Computed values

formula	system	theory	C-O bond length within the adsorbate [Å]
Ru(CH3NC(CH3)NCH2)(Me-amd)(CO)2 adsorbed on Al/Ru-terminated RuAl(110)	Me-amd: N,N'-dimethylacetamidinate	rev-vdW-DF2	1.25